Computed values

PBEsol ΔSCF on r2SCAN+rVV10 geometries gives a surface Ga atom (bonded to 4 O, and to F of the adsorbate; 1.7 Å below the adsorbate-free surface's top heavy atom) beside intact adsorbed XeF2 on clean amorphous InGaZnO4 (coverage 0.86 per nm²) (remark: its lab check passed, but had no case like this; one small patch, and a learned potential made the glass; its calibration, in a metal, may not carry over; at best metastable, as a reacted form is lower) a core-level Ga 2p3/2 binding energy (from the vacuum level of the adsorbate-free surface, calibrated to one measured line) of 1122.75 eV.
HSE06 on r2SCAN geometries predicts that heavily doped InGaZnO4 (R3m) in which 3.1×10²¹ lutetium atoms per cm³ replace 25% of the zinc atoms (crystal with Ga and Zn in separate layers, periodic array of neutral dopants, at the undoped r2SCAN lattice, no spin-orbit coupling) (remark: not checked against measurements) has a band velocity relative to the undoped band's (corrected for the array's band folding, at the Fermi surface) of 1.04, a spectral weight kept by the unfolded band (at the Fermi surface) of 97 %, a share of the band on Lu (at the Fermi surface) of 2.2 % and a share of the band on the replaced atom before doping (at the Fermi surface) of 2.0 %.
rev-vdW-DF2//r2SCAN+rVV10 predicts that the reaction [C4H9S]* + Hf(NMe2)4 → NMe2* + [C4H9S]Hf(NMe2)3 (Hf(NMe2)4 = tetrakis(dimethylamido)hafnium) at a full inhibitor layer of butanethiol (bound by BuSH → C4H9S* + ½ H2; 5.6 per nm²) on bare TiN(100) (1.78 nm² cell) (remark: not checked against measurements; from a constrained structure, not a true saddle; its electronic state is in doubt; the reference layer relaxed to a lower form) has an activation barrier (from the adsorbed state) of 7.21 eV.
r2SCAN+rVV10 gives the reaction O-H* + HfI4 → O-HfI3* + HI at a full inhibitor layer of bis(dimethylamino)dimethylsilane (bound by SiMe2(NMe2)2 + H* → SiC4H12N* + C2H7N; 2.1 per nm²), less one molecule per cell, on amorphous SiO2 with 4.1 OH per nm² (1.45 nm² cell) (remark: an unconfirmed saddle; one patch of a glass that a learned potential made; the reference layer relaxed to a lower form; the slab has a lower form) a Bader charge of the reacting O atom at the transition state of -1.46 e, a Bader charge of the reacting H atom at the transition state of 0.27 e, a Bader charge of the reacting Hf atom at the transition state of 2.26 e and a Bader charge of the reacting I atom at the transition state of -0.31 e.